Calculated properties

[r2SCAN+rVV10] Cs2Cu2PaS4 in C2/m: ΔE_hull = 0.0 meV/atom, E_coh = 4.56 eV/atom, theoretical density = 5.68 g/cm³, E_form (SOC) = -1.341 eV/atom
[r2SCAN+rVV10] FeTa2Se5 in Cmcm: electronic DOS at the Fermi energy = 0.087 per eV per atom
[r2SCAN+rVV10] La4SbAs2P in P2/m: solar absorptance of an opaque sample = 64 %, luminous transmittance of a 10 nm thick film = 47 %, spectral width of the indefinite-permittivity range = 0.00 eV, mean imaginary part of the interband dielectric function from 800 to 2500 nm = 10
[r2SCAN+U] KMn(SO4)2 in P-1: cell volume per atom = 13.7 Å³ per atom
[r2SCAN+rVV10] Ru2Te3Se in Pm: elastic stiffness constant C44 = 55.3 GPa, elastic stiffness constant C55 = 24.4 GPa, elastic stiffness constant C66 = 22.4 GPa, elastic stiffness constant C15 = -3.9 GPa, elastic stiffness constant C25 = 11.4 GPa, elastic stiffness constant C35 = -13.2 GPa
[r2SCAN+rVV10] Ba2ErInS5 in Cmc21: principal component of the electric field gradient at the indium site = 11.8 ×10²¹ V/m², asymmetry parameter η of the In EFG tensor = 0.78, unsigned quadrupole coupling constant (QCC) of In = 220 MHz, highest zero-field quadrupole resonance frequency of the In nuclei = 34.8 MHz
[HSE06] Cl4 H1 K5 in #71: theoretical smallest direct gap = 5.29 eV, bandgap calculated with spin–orbit coupling (SOC) = 4.82 eV
[r2SCAN+rVV10] NH₄HCO₂ in #7: principal component of the electric field gradient at the carbon site = 4.12 ×10²¹ V/m², asymmetry parameter η of the C EFG tensor = 0.38, principal component of the electric field gradient at the nitrogen site = 0.41 ×10²¹ V/m², asymmetry parameter η of the N EFG tensor = 0.67, unsigned quadrupole coupling constant (QCC) of N = 0.203 MHz, highest zero-field quadrupole resonance frequency of the N nuclei = 0.186 MHz